Computed values

- Zn6S5Se (P3m1), Br substituting for S (site 4 of 5), 1 in 15: DFT (PBEsol) lattice constant a 3.857 Å, cell length c 18.93 Å, doped-site bond distance d_avg, averaged over the 4 nearest neighbours 2.634 Å, atomic volume change ΔΩ/Ω_0 2.986 %
- InGaSe2 (R3m), two-dimensional crystal, layer number N = 1: HSE06@PBE (remark: doubtful) valence band maximum below the vacuum level 6.49 eV